DFT results

MACE-MPA-0 (machine-learned potential) predicts that InGaAlAs3 (#9) has a Hill-averaged shear modulus G_H of 26.69 GPa, an isotropic Young's modulus in the Voigt–Reuss–Hill (VRH) scheme of 70.04 GPa, a Poisson's ratio ν_H in the Hill approximation of 0.312, a Vickers hardness predicted by an empirical model of 4.029 GPa, a polycrystalline longitudinal elastic wave velocity v_l of 4.539 km/s and a transverse acoustic velocity v_T in polycrystalline form of 2.371 km/s.
HSE03 predicts that Ta3GaC (#63) has a near-Fermi-level density of states (DOS, window half-width ≈ 0.2 eV) of 0.297 states/eV per atom.
HSE06 hybrid DFT gives Hf2Mo3Cr (#166) a near-Fermi-level density of states (DOS, window half-width ≈ 0.4 eV) of 0.438 states/eV per atom.
r2SCAN meta-GGA predicts that BAl5N4P2 (#156) has a near-Fermi-level density of states (DOS, window half-width ≈ 0.4 eV) of 0.057 states/eV per atom.
optB86b-vdW predicts that SrZn2O3 (Immm) has a calculated band gap of 1.4 eV.
HSE06 hybrid DFT gives Cd2AsCl (#122) a lowest zone-centre optic mode frequency (negative when imaginary) of 26.10 cm^-1.
r2SCAN meta-GGA gives MgCdO2 (#122) an orientationally averaged effective hole mass (harmonic average) of 1.029 mₑ, a Hill-averaged shear modulus G_H of 32.10 GPa, an isotropic Young's modulus in the Voigt–Reuss–Hill (VRH) scheme of 88.29 GPa, an elastic constant C11 of 144.6 GPa and an elastic constant C12 of 109.3 GPa.
DFT (PBEsol) predicts that CaSnO3 (calcium tin oxide) (#148) has a lowest zone-centre optic mode frequency (negative when imaginary) of 151.3 cm^-1.
r2SCAN meta-GGA gives Zr5Si (#155) a near-Fermi-level density of states (DOS, window half-width ≈ 0.2 eV) of 0.830 states/eV per atom.
DFT (PBEsol) predicts that ScAgSeTe (#166) (at 0.5 GPa) (remark: doubtful) has a mean electronic dielectric constant ε_∞ of 13.90 and a direction-averaged n(0) of 3.729.
r2SCAN+rVV10 predicts that NbMoSSe3 (#156) (remark: doubtful: it includes the strain energy of another functional's geometry) has a formation energy per atom of -0.9 eV per atom.
DFT (PBEsol) predicts that Ta2Si3C4Ge (I-4m2) (-3% biaxial strain in the (110) plane) has a V/N of 13 Å³ per atom.